First-principles data

According to r²SCAN, neutral As on the Ga site (site 2 of 7) in monoclinic Ga<sub>7</sub>P<sub>2</sub>As<sub>4</sub>Sb (Cm) (42-atom cell, chemical potentials of the pure elements) has a formation enthalpy of 2.3 eV.

According to GGA-PBEsol, a Te-on-Cu substitution in stannite copper cadmium tin sulfide (sublattice concentration 1/8) (remark: doubtful) has a total spin magnetic moment of the cell of 0.396 μ_B and a largest atomic spin magnetic moment of 0.081 μ_B.

According to GGA-PBEsol, a neutral As vacancy (6-fold site) in TaAs2 (C2/m) (36-atom cell, Ta-rich) has a formation enthalpy of 2.1 eV.

According to GGA-PBEsol, tetragonal Ag<sub>2</sub>AuVS<sub>4</sub> (I-42m) has a lowest optical phonon frequency at Γ (imaginary shown as negative) of 12.79 cm^-1.

At the GGA-PBEsol level, a Zr-on-Hg substitution in cinnabar mercury telluride (sublattice concentration 1/12) shows a lattice parameter c of 10.45 angstrom and an avg. dopant–NN distance (2 neighbors) of 2.881 angstrom.

According to rev-vdW-DF2, the trigonal NbTi<sub>2</sub>C<sub>3</sub>(10-10) surface (P-3m1) (film 8.0 angstroms in thickness) has a D(E) averaged from about 0.2 eV below to about 0.2 eV above E<sub>F</sub> of 0.317 states/eV per atom.

According to MACE-MPA-0 (machine-learned potential), tetragonal Sn<sub>2</sub>ZrTiO<sub>6</sub> (I4mm) (remark: doubtful: it relaxed to a cell whose proportions differ from the given one's by over 8%) has a V/N of 15 Å³/atom.

At the r2SCAN+D3(BJ) level, Ga substituting for Sn (site 3 of 4) in MgLa2Sn9 (P4/mmm) (1 in 18) (remark: doubtful: it includes the strain energy of another functional's geometry) shows a substitutional energy of 0.2 eV.